CsGaS2 [C2]
functional: DFT (PBEsol)
low-frequency dielectric constant: 8

MgY2SiO6 [I4/m], on the lattice of MgLa2SiO6
functional: DFT (PBEsol)
low-frequency dielectric constant: 63

LiCuAl2S4 [I-4], keeping the LiCuAl2Se4 lattice
functional: DFT (PBEsol)
low-frequency dielectric constant: 9

MgCdS2 [Cm]
functional: DFT (r2SCAN)
low-frequency dielectric constant: 7

MgTiRhIn [F-43m]
functional: DFT (PBEsol)
remark: doubtful
low-frequency dielectric constant: 43

Lu2ZnTiO6 [R-3], keeping the La2ZnTiO6 lattice
functional: r2SCAN+D3(BJ)-ATM
low-frequency dielectric constant: 41

Mg3V2O8 [Cmce], +2.4% uniaxial strain along [001]
functional: DFT (r2SCAN)
low-frequency dielectric constant: 9
expt.: unstrained Mg3V2O8 (Cmce): static permittivity 7.9 (ceramic, microwave frequency, sintered at 950 C)

KAuO [I4/mmm]
functional: DFT (PBEsol)
low-frequency dielectric constant: 7

CsInS2 [I-4m2]
functional: DFT (PBEsol)
low-frequency dielectric constant: 10

Al3PAs2 [Imm2]
functional: DFT (PBEsol)
low-frequency dielectric constant: 11

HfZrSn2O8 [C2]
functional: DFT (r2SCAN)
low-frequency dielectric constant: 21

Rb3WO3F3 [R3], keeping the K3WO3F3 lattice
functional: DFT (PBEsol)
low-frequency dielectric constant: 7

Be4SeO3 [P-43m]
functional: DFT (PBEsol)
remark: doubtful
low-frequency dielectric constant: 12

cadmium carbodiimide (CdCN2) [R-3m]
functional: DFT (PBEsol)
low-frequency dielectric constant: 12

K2Li2SnTe4 [Fmm2], +1.2% (001) biaxial strain
functional: DFT (PBEsol)
remark: doubtful
low-frequency dielectric constant: 11

theta-aluminum(III) oxide, under uniaxial strain of -1.5% in the [010] direction, other dimensions fixed
functional: DFT (PBEsol)
low-frequency dielectric constant: 9
expt.: unstrained Al2O3 (R-3c): static permittivity 10 (substrate, at 10 GHz)